Computed values

1. hexagonal ZnZrPd2 (space group P6_3/mmc): r2SCAN+SOC density of states within about 0.2 eV of the Fermi level 0.509 states/eV per atom
2. trigonal Cu4Ga3Sn3 (space group P3m1): r2SCAN (remark: doubtful) density of states within about 0.2 eV of the Fermi level 0.259 states/eV per atom
3. cubic IrAl2 (space group Fm-3m), -1% uniaxial strain along [111]: HSE06 density of states within about 0.2 eV of the Fermi level 0.355 states/eV per atom, mean Fermi velocity 10.13 10⁵ m/s
4. HfNi2Al5 (space group I4/mmm), -4.5% biaxial strain in the (001) plane, other dimensions held: LDA (VWN) density of states within about 0.2 eV of the Fermi level 0.253 states/eV per atom
5. Li3In2 (space group R-3m), +0.5% biaxial strain in the (0001) plane: r2SCAN density of states within about 0.2 eV of the Fermi level 0.202 states/eV per atom, energy relative to the unstrained cell 0.092 meV/atom, mean in-plane stress, positive in tension 0.541 GPa
6. Hf3Ti3CoSeS (space group P-6), +1.6% biaxial strain in the (0001) plane: LDA+SOC density of states within about 0.2 eV of the Fermi level 0.648 states/eV per atom
7. cubic InNiSb (space group F-43m): HSE12s density of states within about 0.2 eV of the Fermi level 0.265 states/eV per atom, mean Fermi velocity 9.385 10⁵ m/s
8. beta-NiMn: WC density of states within about 0.2 eV of the Fermi level 0.780 states/eV per atom, mean Fermi velocity 3.451 10⁵ m/s, spin polarisation near the Fermi level -64.10 %, largest spin moment on one atom 3.393 μB
9. Mo7RhNi2 (space group P3m1): PBEsol+SOC density of states within about 0.2 eV of the Fermi level 1.014 states/eV per atom
10. Co2VSi2 (space group I4/mmm), on the lattice of Co2ZrSi2: MS1 density of states within about 0.2 eV of the Fermi level 0.539 states/eV per atom, spin polarisation near the Fermi level 27.04 %, largest spin moment on one atom 1.841 μB
11. Ni2Al (space group I4/mmm): r2SCAN density of states within about 0.2 eV of the Fermi level 0.619 states/eV per atom, mean Fermi velocity 4.009 10⁵ m/s
12. tetragonal Fe4TiSi3 (space group P4/mmm), +1% biaxial strain in the (001) plane: AM05 density of states within about 0.2 eV of the Fermi level 0.260 states/eV per atom
13. monoclinic NiCu5 (space group P2/m): HSE12s density of states within about 0.2 eV of the Fermi level 0.257 states/eV per atom
14. Ir2AlGa (space group Fm-3m): TM (remark: doubtful: the average over energy may be far from the value at the Fermi level itself, and can even change the other way) density of states within about 0.2 eV of the Fermi level 0.383 states/eV per atom, mean Fermi velocity 3.727 10⁵ m/s
15. TaSn2S4Se2 (space group P3m1): r2SCAN-L density of states within about 0.2 eV of the Fermi level 0.306 states/eV per atom
16. VMo4Sn (space group Cmmm), at 1.5 GPa: TASK density of states within about 0.2 eV of the Fermi level 0.874 states/eV per atom
17. Pt5ZnP (space group P4/mmm), at 5 GPa: PBEsol density of states within about 0.2 eV of the Fermi level 0.440 states/eV per atom
18. hexagonal RuB (ruthenium monoboride) (space group P-6m2), +1.6% uniaxial strain along [11-20]: AM05 density of states within about 0.2 eV of the Fermi level 0.299 states/eV per atom, mean Fermi velocity 6.266 10⁵ m/s
19. rhombohedral Al5As2Sb3 (space group R-3m), +2% uniaxial strain along [0001], other dimensions held: r2SCAN density of states within about 0.2 eV of the Fermi level 0.359 states/eV per atom, energy relative to the unstrained cell 3.379 meV/atom, uniaxial stress, positive in tension 2.420 GPa
20. tetragonal NbRhAuZn (space group I-4m2): BEEF-vdW density of states within about 0.2 eV of the Fermi level 0.991 states/eV per atom, mean Fermi velocity 2.142 10⁵ m/s
21. Hf2Ir2Co2InGa (space group P-4m2), -2% biaxial strain in the (001) plane: r2SCAN density of states within about 0.2 eV of the Fermi level 0.647 states/eV per atom, mean in-plane stress, positive in tension -6.907 GPa
22. Sc3Ru2Pt (space group P4/mmm): OFR2 density of states within about 0.2 eV of the Fermi level 0.446 states/eV per atom
23. orthorhombic IrCuAl2 (space group Cmme): optB88-vdW density of states within about 0.2 eV of the Fermi level 0.085 states/eV per atom
24. trigonal TiTaNbMo6 (space group P312), +0.75% biaxial strain in the (0001) plane: r2SCAN density of states within about 0.2 eV of the Fermi level 0.704 states/eV per atom, energy relative to the unstrained cell 1.485 meV/atom, mean in-plane stress, positive in tension 2.027 GPa
25. rhombohedral In3AlP4 (space group R-3m), +3% uniaxial strain along [0001]: r2SCAN+D4 (remark: doubtful) density of states within about 0.2 eV of the Fermi level 0.457 states/eV per atom
26. GeO2 (space group Fm-3m): AM05 density of states within about 0.2 eV of the Fermi level 0.106 states/eV per atom
27. rhombohedral Ni7Co (space group R-3m), on the lattice of Mn7Co: LDA (remark: doubtful: a control may not isolate what it is meant to, or may not be quite as described) density of states within about 0.2 eV of the Fermi level 2.160 states/eV per atom, spin polarisation near the Fermi level -78.66 %, largest spin moment on one atom 1.927 μB
28. tetragonal ScZnIn2 (space group P4/mmm): vdW-DF density of states within about 0.2 eV of the Fermi level 0.347 states/eV per atom, mean Fermi velocity 7.379 10⁵ m/s
29. Ca2Pt2In (space group C2/c): r2SCAN density of states within about 0.2 eV of the Fermi level 0.315 states/eV per atom
30. tetragonal ScRu2GeSi (space group I4mm): PBEsol density of states within about 0.2 eV of the Fermi level 0.594 states/eV per atom
31. TiTe3 (space group P21/m), +3% uniaxial strain along [100]: rev-vdW-DF2 density of states within about 0.2 eV of the Fermi level 0.408 states/eV per atom, uniaxial stress, positive in tension 2.444 GPa
32. monoclinic BaCrMoO6 (space group Cm): PBEsol density of states within about 0.2 eV of the Fermi level 0.419 states/eV per atom, spin polarisation near the Fermi level 99.69 %, largest spin moment on one atom 1.335 μB